Computed values

compound & space group & theory & remark & mixing energy relative to TaNb$_{3}$CN$_{3}$ and TaW$_{3}$CN$_{3}$ in the P4mm structure [meV per atom] \\
\hline
TaNbW$_{2}$CN$_{3}$ & P4mm & DFT-PBE & doubtful: it includes the strain energy of another functional's geometry & -0.124 \\